{"compound": "interstitial H atom in the vicinity of the a-Al2O3/a-Si3N4 interface", "system": "0.5 Å from interface 2 in a-Al2O3, bonded to 1 O for q = +1 and to 2 Al for q = -1", "method": "HSE06", "remark": "one site in one model; a metastable level; the H stays a proton, with its electrons on the stack's own atoms; its depth differs with its charge; this method missed its lab check; includes rebonding", "vertical level above valence band of amorphous Si3N4 (charge 0 to +1) [eV]": 0.81, "relaxation energy after the vertical transition (charge 0 to +1) [eV]": 1.61, "mass-weighted displacement ΔQ between the charge states (+1/0) [amu^½ Å]": 7.9}